DFT results

When the gas-phase dissociative ionization e⁻ + TeH(hmds) → Te(hmds) + H⁺ + 2 e⁻ (hmds: bis(trimethylsilyl)amido) is calculated with r2SCAN-D4//ωB97X-D3(BJ) (remark: not checked against measurements), the thermodynamic threshold (T = 0 K) is 16.09 eV.

When a Ga atom (neighbours O at 1.84, 1.86 and 1.87 Å; nearest metal Zn at 2.92 Å; 1.92 Å from the defect) with the most spin in its sphere at an O vacancy holding one H (charge 0; as H on metal; the missing O was bonded to 1 In and 2 Ga; nearest metals Ga at 1.7 Å, Ga at 1.9 Å, In at 2.4 Å, Ga at 3.4 Å and Zn at 3.5 Å) in non-crystalline In–Ga–Zn oxide with [In]:[Ga]:[Zn] = 1:4:1 is calculated with r²SCAN (remark: a learned potential made the glass; it may ionize in a larger cell; this form is never the stable one in HSE06), the N$_s$↑ − N$_s$↓ in the atom's PAW sphere is 0.150 electrons, the p-electron spin moment of the atom within its PAW sphere is 0.121 electrons and the local d spin magnetization in the PAW sphere is 0.001 electrons.

We ran optB88-vdW//rev-vdW-DF2 on the reaction Ir(MeCp)* + O* → Ir(cyclo[C(CH2)CHCHCHCH])* + OH* on Ir(100) (remark: the same calculation in rev-vdW-DF2 missed its lab check) and found that its E$_a$ relative to separately adsorbed reactants is 1.05 eV.

We ran LAK on r2SCAN geometries on a Zn atom (bonded to 4 O; 3.45 Å from the defect) at interstitial H (charge -1; as H on metal; nearest metals Zn at 1.7 Å, Zn at 1.7 Å, Zn at 2.2 Å, Zn at 2.8 Å and Zn at 3.4 Å) in amorphous oxide of Ga and Zn in the atomic ratio 1:5 (remark: such values missed their lab check; a learned potential made the glass; usually not the lowest form at this charge; the sign means little, as η is near 1) and found that its ⁶⁷Zn quadrupolar coupling constant C_Q is 16.4 MHz.

When the gas-phase dissociative ionization e⁻ + SeMe(tBu) → Se(tBu) + CH3⁺ + 2 e⁻ is calculated with r2SCAN-D4//ωB97X-D3(BJ) (remark: not checked against measurements), the thermodynamic threshold (T = 0 K) is 12.62 eV.

We ran PBEsol on antipolar orthorhombic (Pbca) Hf$_{0.5}$Zr$_{0.5}$O$_2$ doped with 12.5 cat.% Gd, charge-compensated by oxygen vacancies on 3.12% of the O sites (in-plane lattice fixed to the polar phase's (001) plane at -2% biaxial strain, most stable orientation of this phase, one Hf$_{14}$Zr$_{14}$Gd$_4$O$_{62}$ special quasirandom structure) (remark: not checked against measurements) and found that its total energy relative to the ferroelectric orthorhombic (Pca2_1) film is -28.9 meV per formula unit.

When substitutional Co on the Ge site (Co$_\text{Ge}$) in rutile GeO$_2$ (charge -2, spin 3/2, about D2h symmetry, nucleus: Ge with 6 O at 1.81 to 1.96 Å, 3.4 Å from the atom with the most spin, mean of 4 alike) is calculated with DD-PBE0 on HSE06 geometries, the germanium-73 quadrupole coupling constant (QCC) is -13.0 MHz and the ∫(ρ↑ − ρ↓) dV over the atom's Voronoi cell is 0.002 electrons.

When an In atom (bonded to 6 O; to 5 O without the defect; 3.42 Å from the defect) at an O vacancy holding two H (charge +2; as one H on metal and a hydroxyl; the missing O was bonded to 3 In; nearest metals In at 2.2 Å, In at 2.3 Å, In at 2.4 Å, In at 3.2 Å and In at 3.2 Å) in amorphous In2O3 is calculated with r²SCAN (remark: not checked against measurements; a learned potential made the glass; without the cell's charged background, about 0.2 eV higher per unit of positive charge; with the core hole its sign may differ), the initial-state indium 1s core-electron binding energy minus its mean value in the film without defects is -0.25 eV and the In 1s BE shift (initial state only, same atom, defective minus pristine) is 0.00 eV.

When an O atom (bonded to 2 Ga; 3.51 Å from the defect) at an O vacancy holding two H (charge 0; as two H on metals; the missing O was bonded to 2 In, 1 Ga and 1 Zn; nearest metals Zn at 2.1 Å, In at 2.2 Å, Ga at 2.3 Å, In at 2.4 Å and In at 3.3 Å) in amorphous In-Ga-Zn oxide (In:Ga:Zn = 1:2:1) is calculated with r²SCAN (remark: such values missed their lab check; a learned potential made the glass), the ¹⁷O quadrupole coupling C_Q (eQV_zz/h) is -4.81 MHz and the EFG tensor asymmetry is 0.85.

When O on N's site next to a vacancy of B in BN (space group F-43m) (charge +1, spin 3/2, about C3v symmetry, nucleus: N with 4 B at 1.57 Å, 2.41 Å from the atom with the most spin, mean of 3 alike) is calculated with HSE06 (remark: a state with opposed spins is lower; not HSE06's ground state), the atomic p spin population ρ$_p$ (PAW sphere) is 0.044 electrons.

We ran PBEsol on HSE06 geometries on the Au–Sb complex (Au$_\text{Si}$–Sb$_\text{Si}$) in Si-I (charge +1, spin 1/2, about Cs symmetry, nucleus: Au with 3 Si at 2.41 to 2.42 Å and 1 Sb at 2.61 Å, part of the defect, 2.42 Å from the atom with the most spin) (remark: the ground state is unsure) and found that its ∫(ρ↑ − ρ↓) dV over the atom's Voronoi cell is 0.139 electrons.

When a Zn atom (bonded to 5 O at 2.00 to 2.17 Å) in amorphous oxide of In and Zn in the atomic ratio 1:1 (defect-free, melt-quenched sample 6) is calculated with r²SCAN (remark: such values missed their lab check; a learned potential made the glass; the sign means little, as η is near 1), the ⁶⁷Zn quadrupolar coupling constant C_Q is -16.6 MHz and the EFG tensor asymmetry is 0.90.

We ran r2SCAN+rVV10 on the band of the twist of NH2 bonded to Hf and Si (one mode per cell) at the reacting site after the step N-H* + HfCl4 → N-HfCl3* + HCl on a-Si$_3$N$_4$ with NH$_2$ and NH surface densities of 4.3 and 4.3 nm⁻² (supercell cross-section 1.2 nm²) (remark: one small patch, and a learned potential made the glass; the product may have lower forms) and found that its contribution of the assigned motion to the band is 67 %.

When the reaction SiH3* → SiH2* + H* (decomposition of an adsorbed fragment; the group's H moves to a surface Ga atom that is three or more bonds from its site, and its Si atom bonds to a surface N atom that is two bonds from its site) at two bonded surface atoms (Ga-H and N-SiH3) on otherwise adsorbate-free GaN(10$\bar{1}$0) surface (periodic surface cell, 1.32 nm²) is calculated with transition-state theory on r2SCAN+rVV10 (remark: this method missed its lab check on barriers), the base-10 logarithm of the barrier-crossing rate constant in s⁻¹ at 700 °C is 5.7, the base-10 logarithm of the barrier-crossing rate constant in s⁻¹ at 900 °C is 6.8 and the base-10 logarithm of the barrier-crossing rate constant in s⁻¹ at 1100 °C is 7.6.

When a C atom (bonded to 3 H and Si; one of 3 alike) of intact adsorbed SiHMe3 on amorphous Al2O3 with 7.2 F per nm² (coverage 0.90 per nm²) is calculated with r2SCAN ΔSCF on r2SCAN+rVV10 geometries (remark: not checked against measurements; one small patch, and a learned potential made the glass; the surface is metastable, as it has a lower form), the core-level C 1s binding-energy shift (relative to C bonded to 3 H and Si in gaseous SiHMe3) is 0.40 eV, the initial-state part of the C 1s shift (relative to C bonded to 3 H and Si in gaseous SiHMe3) is 1.24 eV and the final-state (screening) part of the C 1s shift (relative to C bonded to 3 H and Si in gaseous SiHMe3) is -0.84 eV.

When a Zn atom (neighbours O at 1.93, 2.06, 2.09 and 2.14 Å; nearest metal Zn at 2.76 Å; 2.09 Å from the defect) at an O vacancy holding one H (charge 0; as H on metal; the missing O was bonded to 2 Ga and 1 Zn; nearest metals Ga at 1.7 Å, Ga at 2.0 Å, Zn at 2.1 Å, Zn at 2.5 Å and Zn at 3.4 Å) in amorphous Ga-Zn oxide (Ga:Zn = 1:2) is calculated with r²SCAN (remark: not checked against measurements; a learned potential made the glass; the isotropic part lacks core polarization; this form is never the stable one in HSE06), the ⁶⁷Zn isotropic hf coupling is 104 MHz, the smallest-magnitude principal component of the zinc-67 hyperfine interaction is 95.0 MHz, the intermediate-magnitude principal value of the ⁶⁷Zn hyperfine tensor is 99.0 MHz and the ⁶⁷Zn hyperfine tensor eigenvalue of greatest magnitude is 118 MHz.

When an ordered monolayer of the phosphonic acid C12H27O3P (R-PO(OH)2 → RPO3H* + ½ H2, R = dodecyl) on bare Pt(111) is calculated with rev-vdW-DF2 (remark: this kind of calculation missed its lab check; at one density or more, includes a rearrangement of the surface), the grafting density giving the lowest per-molecule energy (of 3.75, 4.28 and 5) is 3.75 molecules/nm².

We ran HSE06 on r2SCAN geometries on an In atom (bonded to 6 O; 3.92 Å from the defect) at interstitial H (charge -1; as H on metal; nearest metals In at 1.8 Å, Ga at 2.5 Å, Ga at 2.8 Å, Ga at 2.9 Å and Ga at 3.0 Å) in amorphous oxide of In and Ga in the atomic ratio 2:1 (remark: such values missed their lab check, which had only other elements; a learned potential made the glass; usually not the lowest form at this charge; includes a lasting rearrangement of the glass) and found that its QCC C_Q for In-115 is -195 MHz.

When an H atom (neighbours Ga at 1.63 Å (which has 3 O), In at 2.25 Å (5 O); nearest O at 2.64 and 2.67 Å) at an O vacancy with one H 4.1 Å away (charge +1; as H on metal; the missing O was bonded to 2 Ga and 1 Zn; the metals nearest to the vacant site are Zn at 2.0 Å, Ga at 2.5 Å, Ga at 3.3 Å, In at 3.6 Å and In at 3.7 Å) in reduced-density amorphous InGaZnO$_4$ (ρ = 4.75 g cm⁻³) is calculated with LAK on r2SCAN geometries (remark: such values missed their lab check, which had only other elements; a learned potential made the glass; includes a lasting rearrangement of the glass), the ²H NMR quadrupolar coupling parameter C_Q is 0.056 MHz and the EFG tensor asymmetry is 0.35.

When substitutional Mo on the Al site (Mo$_\text{Al}$) in wurtzite AlN (net magnetization 1 μB (q = +2), 2 μB (q = +1)) is calculated with HISS (remark: this method missed its lab check), the (1+/2+) defect level above the top of the valence band is 1.86 eV and the (1+/2+) defect level below the bottom of the conduction band is 4.76 eV.

We ran r2SCAN-D4/SMD//B3LYP-D4 on Si–N bond cleavage by F⁻ in the silicon nitride cluster model Si(NH$_2$)$_2$(OH)-NHSiH$_3$ in aqueous solution (6 additional explicit H₂O, etchant at 1 mol L⁻¹, associative reaction path) (remark: this method missed its lab check) and found that its Gibbs free energy of association of the separated reactants into the reactant complex at 25 °C is 5.3 kJ mol⁻¹, its ΔG$_{TS1}$ relative to the sum of the isolated reactants (Si–F bond making, T = 25 °C) is 24.8 kJ mol⁻¹, its ΔG(INT1, adduct) at 25 °C relative to separated reactants is 17.1 kJ mol⁻¹, its ΔG of TS2 vs. separated reactants (H transfer, 25 °C) is 39.5 kJ mol⁻¹, its Gibbs energy ΔG of the 2nd intermediate (addition complex) relative to the infinitely separated reactants at 25 °C is 38.5 kJ mol⁻¹ and its Gibbs energy ΔG of the post-reactive complex relative to the reactants at infinite separation (25 °C) is -28.1 kJ mol⁻¹.

When a Si dangling bond (backed by one Ge, one O and one Si) with As in place of the Si near the interface of HfO2/SiO2 on Si0.5Ge0.5(001) strained to Si (0.6 Å below interface 1 on the Si$_{0.5}$Ge$_{0.5}$ side, top SiO$_2$/Si$_{0.5}$Ge$_{0.5}$(001) interface) is calculated with HISS (remark: one site in one model; one charge is only metastable; the same calculation in HSE06 missed its lab check), the Fermi level position above the Si$_{0.5}$Ge$_{0.5}$ VBM where the stable charge state changes between 0 and -1 is 1.39 eV, the Fermi level position above the Si$_{0.5}$Ge$_{0.5}$ VBM where the stable charge state changes between 0 and -2 is 1.23 eV and the Fermi level position above the Si$_{0.5}$Ge$_{0.5}$ VBM where the stable charge state changes between -1 and -2 is 1.06 eV.

We ran rev-vdW-DF2 on Mg-for-N substitution at one site 4.8 Å below the N-terminated epsilon-TaN(10$\bar{1}$1) surface (remark: this method missed its lab check on pure metals; metastable, as a structure with a displaced host atom lies over 1 eV lower) and found that its E$_{subst}$(Mg_N) relative to Mg(s) and NH$_3$(g) − 3/2 H$_2$ is 10.01 eV.

When the vapor-phase ligand metathesis of SnCl$_4$ with BBr$_3$ giving SnBrCl$_3$ and BBr$_2$Cl is calculated with r2SCAN-D4//ωB97X-D3(BJ) (remark: not checked against measurements; part of the path wasn't followed, so the barrier may be higher), the ΔH‡ (298 K, singlet, vs. separated reactants) is 44.5 kJ mol⁻¹.